Computed values

Cs2LiHg3F12 [R-3, no. 148] was studied in r2SCAN, where its nearest neighbours (Li–F) equals 2.03 Å, its nearest neighbours (Hg–F) equals 2.05 Å and its nearest neighbours (Cs–F) equals 3.04 Å. Within r2SCAN+U+rVV10, Tl3AgMn2Cl8 [P-3m1] is found to have a nearest neighbours (Mn–Cl) of 2.30 Å, a nearest neighbours (Ag–Cl) of 2.68 Å and a nearest neighbours (Tl–Cl) of 2.95 Å.